First-principles data

| compound | symmetry | method | result |
|---|---|---|---|
| InS | Pnnm | r2SCAN | electric field gradient (EFG) Vzz at indium nuclei -15.6 ×10²¹ V/m²; EFG asymmetry parameter η at the In site 0.22; magnitude of e²qQ/h at the In site 291 MHz; highest-frequency In NQR line 48.4 MHz; electric field gradient (EFG) Vzz at sulfur nuclei -6.40 ×10²¹ V/m²; EFG asymmetry parameter η at the S site 0.40 |
| Sc₂Pd₂Ga₃Al | Cm, No. 8 | r2SCAN | free-carrier plasma energy without interband screening 4.13 eV; lowest principal unscreened plasma frequency 3.60 eV; lowest plasmon energy 14.34 eV; plasmonic figure of merit −ε′/ε″ at 633 nm 0.07; solar absorptance of an opaque sample 43 %; light transmittance τv of a 10 nm layer 25 % |
| Tl₂HgSnTe₄ | I4̄2m, No. 121 | r2SCAN+rVV10 | G 14.6 GPa; E-modulus 37.1 GPa; Poisson's ratio σ 0.27; crystallographic density Dx 7.90 g/cm³; bulk modulus (K) 26.6 GPa; elastic anisotropy index Aᵁ 0.24 |
| RhCuGa₂ | I4̄m2, No. 119 | r2SCAN | volume 13.4 Å³ per atom |
| AgReCl₆ | R3̄, No. 148 | r2SCAN | plasma frequency 1.17 eV; root mean square (RMS) electron velocity on the Fermi surface 1.72 ×10⁵ m/s; product of resistivity and mean free path 65.7 ×10⁻¹⁶ Ω m²; plasma frequency along the direction where it is lowest 1.13 eV; largest principal plasma frequency 1.23 eV; ρ0λ along the best axis 60.2 ×10⁻¹⁶ Ω m² |
| CaY₃Pt₂ | Pmc2₁, No. 26 | r2SCAN | K0 67 GPa |
| NaRhSeS | R3m, No. 160 | r2SCAN shifted to the HSE06 gap | long-wavelength limit of the optical refractive index n∞ 3.08; high-frequency dielectric constant 9.50; refractive index n (λ = 589 nm) 3.98; double refraction at long wavelengths 0.511; birefringence (λ = 589 nm) 0.693; photon energy at which the direct absorption coefficient reaches 1 μm⁻¹ 1.96 eV |
| Na₂Mn(SO₄)₂·4H₂O | P2₁/c, No. 14 | HSE06 | calculated bandgap energy 5.61 eV |